Q: What does r2SCAN+rVV10 give for P-43m Cu3TaS4(100) on P-43m Cu3NbSe4(100)?
A: The shortest interatomic distance across the interface is 2.37 Å.